DFT results

Calculations on an ordered monolayer of the alkyne C10H18 (R-C≡CH → RCC* + ½ H2, R = octyl) on clean Ta(110) single-crystal surface (areal density 3.72 nm⁻², 2-molecule supercell) with optB88-vdW on rev-vdW-DF2 geometries (remark: not checked against measurements) yield a reaction energy per molecule (from the uncoated surface and the gas, negative if favourable) of -4.67 eV.
With DFT (r2SCAN), we obtain for N on O's site near the interface of amorphous SiO2 on amorphous InGaZnO4 (6.3 Å into the amorphous InGaZnO4 from interface 2) (remark: one site in one model; a metastable level in HSE06; the glass itself may hold the carrier; the same calculation in HSE06 missed its lab check) a transition level above valence band of amorphous InGaZnO4 (+1/0) of 1.28 eV and a transition level above valence band of amorphous InGaZnO4 (0/-1) of 1.29 eV.
With DFT (r2SCAN), we obtain for a pair made of a beryllium-for-gallium substitution and a tin-for-gallium substitution in monoclinic Ga2O3 (charge 0, on the Ga site with 4 O at 1.84 to 1.87 Å and the Ga site with 6 O at 1.94 to 2.08 Å, atom: O with 1 Be at 1.91 Å, 1 Sn at 2.04 Å and 2 Ga at 2.09 to 2.10 Å, 1.9 Å from the defect) a Bader charge of O (ground state) of -1.36 e and a change in the Bader charge of O (from the perfect crystal) of -0.05 e.
With r2SCAN+rVV10, we obtain for an individual C atom on a suspended, defect-free single-layer h-BN membrane (remark: r2SCAN+rVV10 missed the one such barrier measured; bonds of the sheet break open; a trap on the path costs more to leave; the atom probably desorbs more easily than it passes; assumes that the spin changes freely) a barrier to pass through the sheet from where it lands of 1.95 eV.
Calculations on the reaction O-SiHCl(OH)* + H2O → O-SiH(OH)2* + HCl (co-reactant's ligand exchange; following O-H* + SiHCl3 → O-SiHCl2* + HCl and then O-SiHCl2* + H2O → O-SiHCl(OH)* + HCl; the grafted Si is bonded to one O of the surface) on hydroxylated α-cristobalite SiO2(101) (single silanols, 4.9 OH/nm²) (A_cell = 1.63 nm²) with HSE06-D3(BJ)//r2SCAN+rVV10 with a ωB97M-V cluster correction (remark: r2SCAN+rVV10 missed its lab check on barriers; a higher saddle may lie on the way) yield an activation barrier (from the adsorbed state) of 1.01 eV, a transition-state energy (relative to the separated reactants) of 0.26 eV and a reverse barrier (from the adsorbed products) of 0.69 eV.
Calculations on one impact of a neutral 25 eV Xe atom on bare Si(100), with buckled dimers (p(2×2)) (incident along the normal, aimed at a point 0.1 Å from the highest Si atom, on a line that passes 0.10 Å from Si at the top and 1.82 Å from Si 1.4 Å below the top, slab at 0 K, at the moment of the greatest force on the projectile) with PBEsol on r2SCAN geometries (remark: not checked against measurements; one trajectory, not a mean) yield a potential energy (relative to the slab at rest and the projectile far away) of 3.67 eV.
Calculations on a C atom (bonded to 3 H and N; C-N 1.47 Å; one of 4 alike) of intact adsorbed Sn(NMe2)4 on bare Al(111) (coverage 0.91 per nm²) with r2SCAN on r2SCAN+rVV10 geometries (remark: partly dissociated, with a bond stretched by over 18%; at best metastable, as a reacted form is lower) yield a Bader charge of C (ground state) of 0.30 e, a Bader charge of C (with the core hole, counting its charge) of -0.80 e and an adsorbate's gain of Bader electrons with the core hole (which overstates the charge transfer) of 0.51.
With DD-r2SCAN, we obtain for a pair made of a beryllium-for-silicon substitution and a scandium-for-silicon substitution in 4H-SiC (lowest-energy configuration for each charge state) (remark: not checked against measurements) a lowest principal value of the elastic dipole (positive if it expands the crystal) (charge 0) of -2.7 eV, a middle principal value of the elastic dipole (positive if it expands the crystal) (charge 0) of 11.9 eV and a highest principal value of the elastic dipole (positive if it expands the crystal) (charge 0) of 21.4 eV.
With transition-state theory on PBEsol with r2SCAN+rVV10's prefactor, we obtain for a single Pt adatom at a close-packed step of W(110) (remark: the same calculation in r2SCAN+rVV10 missed its lab check on barriers) a rate per path of hopping on the terrace (25 °C) of 5.5 s⁻¹, a rate per path of hopping on the terrace (100 °C) of 970 s⁻¹, a rate per path of hopping on the terrace (250 °C) of 350000 s⁻¹ and a rate per path of hopping on the terrace (400 °C) of 9.2e+06 s⁻¹.
Calculations on the reaction La-O + NH3 → La-NH2 + H-O of one molecule with one La-O bond in amorphous La2O3 (at one 2.36 Å bond picked as typical, with the attacked La bonded to 6 O, and the leaving O to 4 La at angles of 100°, 120° and 133° to the bond) with r2SCAN+rVV10 (remark: this method missed its lab check on reaction energies; a learned potential made the glass; other bonds change too; the search is unsure in glasses with a metal; the attacked bond doesn't fully break) yield a free energy of reaction (each gas at 1 bar, 25 °C) of 0.85 eV, a free energy of reaction (each gas at 1 bar, 400 °C) of 1.47 eV and a free energy of reaction (each gas at 1 bar, 900 °C) of 2.25 eV.
With HSE06 on r2SCAN geometries, we obtain for an In atom (neighbours O at 2.08, 2.10, 2.12 and 2.38 Å; nearest metal Ga at 3.13 Å; 1.92 Å from the defect) with the most spin in its sphere at an O vacancy with one H 2.3 Å away (charge 0; as H on metal; the missing O was bonded to 4 In; the metals nearest to the vacant site are In at 1.9 Å, In at 2.3 Å, In at 2.6 Å, In at 2.8 Å and In at 3.5 Å) in amorphous In-Ga-Zn oxide (In:Ga:Zn = 2:1:1) (remark: not checked against measurements; a learned potential made the glass; this method's Ga and In couplings were 30 to 70% too small in two measured radicals; the isotropic part lacks core polarization; this form is never the stable one in HSE06) an isotropic ¹¹⁵In hyperfine coupling of 3417 MHz, a principal ¹¹⁵In hyperfine value (smallest in size) of 3324 MHz, a principal ¹¹⁵In hyperfine value (middle in size) of 3327 MHz and a principal ¹¹⁵In hyperfine value (largest in size) of 3599 MHz.
Calculations on the gas-phase abstraction Pt(CH3)2(cod) + F → Pt(CH2)(CH3)(cod) + HF (cod: 1,5-cyclooctadiene) with PBE0-D3(BJ)//ωB97X-D3(BJ) (remark: the same calculation in ωB97M-V missed its lab check on transition metals' reaction enthalpies) yield a reaction enthalpy at 298 K of -158.5 kJ/mol.